DFT results

We ran r2SCAN on orthorhombic Hf3HgN (space group Cmcm, orthorhombic) (face: (0 1 0), rich: Hg) and found that its (010) surface energy γ for the lowest-energy termination at the mercury-rich limit is 1.32 J/m2 and its WF of the (010) termination with the lowest surface energy at the Hg-rich chemical potential limit is 4.17 eV.